The point defect Sb_Ba in rhombohedral TiBaO3 (R3m) (each chemical potential set to the energy per atom of the pure element) was studied in rev-vdW-DF2 with HSE06 band edges (remark: not checked against measurements), where its ΔH_f (E_F = E_VBM + E_g/2) equals 4.39 eV and its ground-state defect charge for E_F − E_V = E_g/2 equals 1 e. The band of the C-C stretch of CH3 bonded to C (2 modes per cell) at the reacting site after the step ZnEt2 → ZnEt* + Et* on clean Rh(111) surface (lateral cell size 1.0 nm²) was studied in rev-vdW-DF2 (remark: the product may have lower forms), where its mean length of the bonds involved in the stretch equals 1.521 Å. Within r²SCAN, an O atom (neighbours Zn at 1.94 Å (which has 4 O), Zn at 2.04 Å (4 O), Zn at 2.05 Å (5 O), In at 2.06 Å (5 O)) in amorphous In-Zn-O with In:Zn = 1:5 (defect-free quenched configuration #4) (remark: not checked against measurements; a learned potential made the glass) is found to have an initial-state O 1s core-level shift (CLS) from the mean O binding energy in the defect-free film of 0.06 eV. The etch step PF3(g) → F (on 1 Al) + PF2 (on 1 Al and 1 O), with the surface's Al-O parted (PF3 breaking its P-F bond) on adsorbate-free α-Al2O3(0001) (periodic slab with a lateral area of 1.37 nm²) was studied in r2SCAN+rVV10, where its highest occupied orbital energy of the initial slab on the absolute vacuum scale equals -6.70 eV, its position of the slab's lowest empty level prior to reaction, with the vacuum level set to zero equals -1.34 eV and its change in the slab's outward dipole per simulation cell on going from the unreacted surface to the saddle point equals -0.01 e Å. interstitial H near the interface of SiO2 on Ge(001) (1.0 Å into the amorphous SiO2 from interface 2, bonded to 1 O at charge +1, bonded to 1 Ge at charge -1) was studied in HISS (remark: one site in one model; its rebonding leaves an atom further out short of a bond; its depth differs with its charge; the same calculation in HSE06 missed its lab check), where its +1/-1 trap level above the germanium valence band edge equals 0.74 eV. Within RPBE, diffusion of the pair of substitutional Si and a vacancy on Al sites along the Σ5 (310)[001] symmetric tilt grain boundary in CsCl-type IrAl (remark: not checked against measurements) is found to have a ΔE_m ([001]) of 1.14 eV, a ΔE_m ([1-30]) of 3.48 eV, a lowest-direction migration energy relative to bulk of -1.18 eV and a migration barrier in the easiest direction minus the bulk's, plus the segregation energy of -1.44 eV. An ordered monolayer of the thiol C18H38S (R-SH → RS* + ½ H2, R = octadecyl) on bare Ti(0001) surface was studied in r2SCAN+rVV10 on rev-vdW-DF2 geometries (remark: this kind of calculation missed its lab check; r2SCAN+rVV10's magnetism here may be an artefact; at one density or more, without spin, though the layer may be magnetic), where its most stable coverage by energy per molecule (among 3.85, 4.49 and 5.39) equals 3.85 molecules/nm². SnS-type Janus monolayer SnSiSe2 having Si–Se atoms on the top face and Sn–Se atoms on the bottom face (in a form that is relaxed from a start with the two planes slid opposite ways, and the metals close together between the chalcogens, on the polar form's lattice) was studied in r²SCAN (remark: not checked against measurements; the gap closes away from the polar form, so it's sensitive to the k-mesh), where its total energy with respect to the polar structure equals -289.01 meV per 4-atom cell. The band of the bend of SiH bonded to two Si and Sn (the lower in wavenumber of 2 such; one mode per cell) at the reacting site after the step SiH4(g) → SiH3* + H* (at the two atoms of one dimer (bare Si and bare Sn)) on adsorbate-free Si(001)-(2x1) (lateral cell size 2.4 nm²) was studied in rev-vdW-DF2 (remark: not checked against measurements; the product may have lower forms), where its IR intensity per cell with the field normal to the surface equals 0.3 km/mol. An O atom (bonded to 2 Ga and 1 Zn; 3.66 Å from the defect) at interstitial H (charge +1; as a hydroxyl; nearest metals Ga at 2.4 Å, Ga at 2.5 Å, In at 2.6 Å, Ga at 2.7 Å and In at 3.0 Å) in non-crystalline In–Ga–Zn oxide with [In]:[Ga]:[Zn] = 1:2:1 was studied in HSE06 on r2SCAN geometries (remark: such values missed their lab check; a learned potential made the glass), where its ¹⁷O quadrupolar coupling constant C_Q equals 5.41 MHz. Within rev-vdW-DF2 on r2SCAN+rVV10 geometries, one H2O molecule in amorphous phase of In2O3 (most stable location in one simulation box, center-to-nearest-atom distance in undisturbed glass: 1 Å, shortest contact: H···O 1.32 Å) (remark: not checked against measurements; a learned potential made the glass; bonds of the glass change; for the intact gas, which may also react with the glass) is found to have an incorporation energy relative to the isolated gas species (negative if bound) of 0.34 eV. Within r2SCAN ΔSCF on HSE06 geometries, a Hf atom (bonded to 6 O at 2.02 to 2.39 Å and 1 N at 2.10 Å; bonded to the added N; 1.3 Å into the monoclinic HfO2 from the interface) at an O vacancy with added N (charge -1; 0.3 Å into the monoclinic HfO2 from the interface) in a stack of monoclinic HfO2(001) on amorphous SiO2 (remark: atoms' shifts narrowly missed their lab check; one small model of the interface; the frozen core made Hf's shifts 21% too large in test molecules) is found to have a Hf 4f core-level shift relative to the mean binding energy inside the defect-free monoclinic HfO2 of -0.58 eV. Within r2SCAN on HSE06 geometries, the Sc_Hf-F_O complex in ordered Hf0.5Zr0.5O2 (Pc) (polar orthorhombic phase, Hf and Zr in alternate (001) planes, charge -1, spin 1/2, on the O site with 2 Hf and 1 Zr at a mean 2.11 Å, about C1 symmetry, nucleus: F with 1 Sc at 2.13 Å, 1 Hf at 2.24 Å and 1 Zr at 2.34 Å, part of the defect, 2.34 Å from the atom with the most spin) (remark: in a test radical the isotropic part was over 25% off the all-electron value) is found to have an isotropic part of the fluorine-19 hyperfine coupling of 29.9 MHz and an anisotropic ¹⁹F hyperfine constant b (A∥ = a + 2b) of 4.72 MHz. A Si dangling bond (backed by three Si, a centre of the Pb family) near the interface of SiO2 on Si0.75Ge0.25(110) strained to Si (0.7 Å into the Si0.75Ge0.25 from interface 2, total charge -1, reaction: Si-H + H in a bond of the channel → bare Si + H2) was studied in HSE06 + transition-state theory with a kT/h prefactor (remark: one path at one site in one model; the bonds that change differ from those named; a higher saddle may be missing; a lower spin state wasn't relaxed; this method missed its lab check), where its base-10 logarithm of the zero-point-corrected forward rate in s⁻¹ at 125 °C equals 0.8, its base-10 logarithm of the zero-point-corrected forward rate in s⁻¹ at 400 °C equals 6.0, its log10(k_reverse [s⁻¹]) at 125 °C, incl. ZPE equals -1.2 and its log10(k_reverse [s⁻¹]) at 400 °C, incl. ZPE equals 4.8. Within r²SCAN, a Zn atom (bonded to 5 O; 3.91 Å from the defect) at an O vacancy holding one H (charge -1; as H on metal; the missing O was bonded to 2 Ga and 2 Zn; nearest metals Ga at 1.6 Å, Zn at 1.7 Å, Zn at 2.0 Å, Ga at 2.5 Å and Zn at 3.4 Å) in a-InGaZnO4 model prepared by cooling at 3 K/ps (remark: not checked against measurements; a learned potential made the glass; it may ionize in a larger cell; metals trap two of the electrons, and in HSE06 such forms are almost never as stable as charge +1; without the cell's charged background, about 0.2 eV higher per unit of positive charge; with the core hole its sign may differ) is found to have an initial-state Zn 1s core-level shift (CLS) from the mean Zn binding energy in the defect-free film of -0.41 eV and an initial-state contribution to the Zn 1s binding energy shift, referenced to the same atom with no defect present of -0.14 eV. interstitial O near the interfaces of the Si(001)/SiO2/HfO2 stack (0.1 Å into the amorphous SiO2 from interface 2, the first interface of SiO2 with HfO2, bonded to 1 Hf + 1 O + 1 Si at charge 0, bonded to 1 Hf + 1 Si at charge -2) was studied in HSE06 (remark: one site in one model; one charge is only metastable; the defect moves or rebonds away from this site; its depth differs with its charge; this method missed its lab check), where its -1/-2 trap level above the silicon valence band edge equals -2.54 eV, its thermodynamic transition level (-1/-2), energy below the conduction band minimum of Si equals 3.67 eV, its -1/-2 CTL referenced to the VBM of amorphous SiO2 equals 0.97 eV, its trap depth below the conduction band of amorphous SiO2, -1/-2 transition equals 6.51 eV, its -1/-2 CTL referenced to the VBM of amorphous HfO2 equals 0.65 eV and its trap depth below the conduction band of amorphous HfO2, -1/-2 transition equals 4.90 eV. Within r²SCAN, an extra Br atom in amorphous TiSi (in one cell, at the most stable site, with nearby atoms Ti 2.56, Ti 2.58, Ti 2.61, Ti 2.62, Ti 2.77, Ti 2.83 Å away) (remark: a most stable site has a host atom moved to another place, and a lower one may have been missed; a learned potential made the glass) is found to have a Bader charge on Br of -0.91 e, an estimated partial volume per Br atom of 21.1 Å3 and a Δr_max over all host atoms (found for Si) of 3.54 Å. heavily tellurium-doped AlAs (F-43m, 1.4×10²¹ dopant atoms/cm³ on 6.25% of the arsenic sites) (periodic charge-neutral doping, pristine r2SCAN lattice constants, SOC not included) was studied in TASK on r2SCAN geometries (remark: the same calculation in HSE06 missed its lab check), where its theoretical ΔE_g on doping (host-like band edges) equals -0.063 eV. Within RPBE, Ni substituting for Al at the (211) twin boundary in θ-CuAl2 (0.74 nm² per solute atom) (remark: not checked against measurements) is found to have a segregation energy at the most stable site, relative to a substitutional site in bulk CuAl2 (negative = favorable segregation) of -0.71 eV. B on Ga's site next to O on As's site in zinc-blende GaAs (F-43m) (charge -1, Cs symmetry, local vibrational mode: the 2nd highest of 4) was studied in r²SCAN, where its isotopic shift Δν in the harmonic approximation (¹⁰B relative to ¹¹B at the B atom of the defect) equals 24.3 1/cm and its change in harmonic vibrational frequency upon ¹⁸O labeling of the ¹⁶O atom of the defect equals -1.0 1/cm. An O atom (neighbours Zn at 1.91 Å (which has 5 O), Zn at 1.93 Å (5 O), Zn at 1.95 Å (5 O), Ga at 2.08 Å (5 O); 3.65 Å from the defect) at an O vacancy holding one H (charge +1; as H on metal; the missing O was bonded to 2 In and 2 Zn; nearest metals Zn at 2.0 Å, In at 2.1 Å, In at 2.1 Å, Ga at 3.7 Å and Ga at 3.7 Å) in non-crystalline In–Ga–Zn oxide with [In]:[Ga]:[Zn] = 5:1:6 was studied in r²SCAN (remark: not checked against measurements; a learned potential made the glass; includes a lasting rearrangement of the glass; without the cell's charged background, about 0.2 eV higher per unit of positive charge; with the core hole its sign may differ), where its initial-state O 1s core-level shift (CLS) from the mean O binding energy in the defect-free film equals -0.58 eV and its initial-state contribution to the O 1s binding energy shift, referenced to the same atom with no defect present equals -0.33 eV. the reaction Mo((CH3)3CN)2(N(CH3)2)2* → Mo(CH3C(CH2)(CH3)N)((CH3)3CN)(N(CH3)2)2* + H* on Mo(321) precovered with 3.0 N(CH3)2 per nm² (simulation cell of 1.67 nm² in the surface plane) was studied in rev-vdW-DF2 (remark: this method missed its lab check on clean surfaces' barriers; it binds differently on the clean surface), where its coverage-induced shift of the transition-state energy from its clean-surface value, both relative to the gas phase equals 4.01 eV. Within r2SCAN+rVV10, Sn-doped orthorhombic Pbcn HfO2 with 6.25% of cation sites doped (polar-phase (001) in-plane lattice, ε_∥ = 0%, this phase in its lowest-energy epitaxial orientation, single quasirandom Hf30Sn2O64 supercell) is found to have an effective coordination of Sn atoms of 5.9, an average bond distance of Sn to its bonded neighbors of 2.077 Å, an effective coordination of Hf atoms of 5.9, an average bond distance of Hf to its bonded neighbors of 2.092 Å, an effective coordination of O atoms of 2.9 and an average bond distance of O to its bonded neighbors of 2.091 Å. Within DD-r2SCAN, the V_O-V_O complex in alpha-quartz SiO2 (P3221) (net magnetization 0 μB (q = +2), 1 μB (q = +1)) (remark: one charge is never the lowest (negative U); an unsure charge correction; other motions may carry the capture; the carrier changes its orbital on the way; such barriers missed their lab check, and real ones can be far lower) is found to have a Marcus barrier for electron capture in charge state +2 of 1.81 eV.